Simulation summary

- InGaZnO$_{4}$ (amorphous, low density, 4.75 g/cm³), O atom (bonded to 4 In; 2.59 Å from the defect) at an O vacancy (charge +2; the missing O was bonded to 3 In; nearest metals In at 2.4 Å, In at 2.6 Å, In at 2.9 Å, Zn at 3.1 Å and In at 4.0 Å): HSE06 on r2SCAN geometries (remark: such values missed their lab check; a learned potential made the glass) quadrupole coupling C_Q of ¹⁷O 4.02 MHz
- the reaction RuH(PF2)2* → Ru(PF2)2* + H* on Ru(0001): optB88-vdW//rev-vdW-DF2 (remark: this method puts whole depositions too far uphill) reaction energy (each species adsorbed separately) -0.15 eV
- Rh6Sn5B2 [P-62m], r2SCAN structure: hybrid DFT (HSE06) mean Fermi velocity 6.81 ×10⁵ m/s
- α-Al2O3 [R-3c], Sn on Al's site, charge 0, spin 1/2, about C3 symmetry, nucleus: O with 3 Al at 1.82 to 1.93 Å and 1 Sn at 2.07 Å, 2.07 Å from the atom with the most spin, mean of 3 alike: PBEsol on HSE06 geometries (remark: this charge is never the stable one) isotropic ¹⁷O hyperfine coupling a -123 MHz, axial ¹⁷O hyperfine coupling b (A∥ = a + 2b) -20.6 MHz, quadrupole coupling eQVzz/h of ¹⁷O 1.91 MHz, net spin on the atom (in its Voronoi cell) 0.132 electrons